Calculations on 90° Shockley partial dislocation with an Pd interstitial in cubic Si (Fd-3m) (Burgers vector 1/6⟨112⟩, line along ⟨110⟩, glide plane (111), core structure: glide set, with the single-period reconstruction, one defect per 15.4 Å of line) with r²SCAN (remark: this method missed its lab check; the clean core has a lower form, which was corrected for) yield a binding energy to the dislocation in charge state 0 (positive = attractive) of 0.85 eV. With dielectric-dependent r2SCAN hybrid on r2SCAN geometries, we obtain for interstitial N at the perfect screw dislocation in cubic Ge (Fd-3m) (Burgers vector 1/2⟨110⟩, line along ⟨110⟩, core structure: glide set, reconstructed with a double period, one defect per 16.1 Å of line) (remark: the same calculation in r2SCAN missed its lab check in Si; an electronic state is unsure) a binding energy to the dislocation in charge state -1 (positive = attractive) of 1.98 eV. With r2SCAN on PBEsol geometries, we obtain for W-site Sc at an edge dislocation with b ∥ ⟨100⟩ in cubic W (Im-3m) (dislocation with b = ⟨100⟩ lying along ⟨011⟩ in the (011) slip plane, defect–image distance 8.9 Å along the line) (remark: this method missed its lab check) a defect–dislocation interaction energy, with attraction counted as positive of 1.49 eV. Calculations on Mn on Ga's site at the perfect basal screw dislocation in GaN (P63mc) (Burgers vector 1/3⟨11-20⟩, line along ⟨11-20⟩, core structure: shuffle set, in the middle of a six-membered ring, one defect per 12.7 Å of line) with dielectric-dependent r2SCAN hybrid on r2SCAN geometries (remark: the same calculation in r2SCAN missed its lab check in Si) yield a binding energy to the dislocation in charge state 0 (positive = attractive) of 1.29 eV. With GGA-PBEsol, we obtain for Au-site Bi impurity at the 60° dislocation (b = 1/2⟨110⟩) in cubic Au (Fm-3m) (slip vector 1/2⟨110⟩ on (111), line sense along ⟨110⟩, one defect per 8.7 Å of dislocation length) (remark: the same calculation in r2SCAN missed its lab check in other metals) a defect–dislocation interaction energy, with attraction counted as positive of 0.49 eV. Calculations on interstitial Cu at the perfect screw dislocation in cubic CdTe (F-43m) (Burgers vector 1/2⟨110⟩, line along ⟨110⟩, core structure: shuffle set, in the middle of a six-membered ring, one defect per 18.5 Å of line) with r²SCAN (remark: this method missed its lab check in Si; the core shifts or is rebuilt, so it depends on the defects' spacing) yield a binding energy to the dislocation in charge state +1 (positive = attractive) of 0.53 eV. Calculations on iron on the gallium sublattice at the Ga-core 90° Shockley partial dislocation in cubic GaSb (F-43m) (Burgers vector 1/6⟨112⟩, line along ⟨110⟩, glide plane (111), core structure: glide set, with the double-period reconstruction, one defect per 17.3 Å of line) with r²SCAN (remark: this method missed its lab check in Si) yield a binding energy to the dislocation in charge state 0 (positive = attractive) of 0.16 eV. Calculations on Sn on Zn's site at the threading mixed (a+c) dislocation in ZnO (P63mc) (Burgers vector 1/3⟨11-23⟩, line along [0001], glide plane (1-100), lowest core structure found, one defect per 10.4 Å of line) with HSE06 on r2SCAN geometries (remark: the same calculation in r2SCAN missed its lab check in Si; may not be converged with the cell's size) yield an Eb to the dislocation (Eb > 0 attractive), EF − E_VBM = 0.14 eV of 1.26 eV and an Eb to the dislocation (Eb > 0 attractive), EF − E_VBM = 2.45 eV of 1.38 eV. With GGA-PBEsol, we obtain for Sc_Ta at the 1/2⟨111⟩ edge dislocation in cubic Ta (Im-3m) (slip vector 1/2⟨111⟩ on (110), line sense along ⟨112⟩, one defect per 8.0 Å of dislocation length) (remark: the same calculation in r2SCAN missed its lab check) a defect–dislocation interaction energy, with attraction counted as positive of 0.68 eV. Calculations on sodium interstitial at an a-type edge dislocation threading along [0001] in hexagonal AlN (P6_3mc) (Burgers vector 1/3⟨11-20⟩, line along [0001], glide plane (1-100), core structure: 4 ring, one defect per 10.0 Å of line) with HSE06 on r2SCAN geometries (remark: the same calculation in r2SCAN missed its lab check in Si; the clean core has a lower form, which was corrected for; the core shifts or is rebuilt, so it depends on the defects' spacing) yield an Eb to the dislocation (Eb > 0 attractive), EF − E_VBM = 0.5 eV of 3.46 eV and an Eb to the dislocation (Eb > 0 attractive), EF − E_VBM = 3.72 eV of 5.34 eV. With HSE06 on r2SCAN geometries, we obtain for boron on the gallium sublattice at the Ga-core 90° Shockley partial dislocation in cubic GaAs (F-43m) (Burgers vector 1/6⟨112⟩, line along ⟨110⟩, glide plane (111), core structure: glide set, with the double-period reconstruction, one defect per 16.0 Å of line) (remark: the same calculation in r2SCAN missed its lab check in Si) a binding energy to the dislocation in charge state 0 (positive = attractive) of 0.48 eV. With HSE06 on r2SCAN geometries, we obtain for substitutional Si on the Sb site at the Al-core 30° Shockley partial in cubic AlSb (F-43m) (Burgers vector 1/6⟨112⟩, line along ⟨110⟩, glide plane (111), core structure: glide set, with its core atoms paired along the line, one defect per 17.5 Å of line) (remark: the same calculation in r2SCAN missed its lab check in Si; includes the potential of a charged line, which depends on the cell) an Eb to the dislocation (Eb > 0 attractive), EF − E_VBM = 0.28 eV of 0.55 eV and an Eb to the dislocation (Eb > 0 attractive), EF − E_VBM = 1.35 eV of -0.06 eV.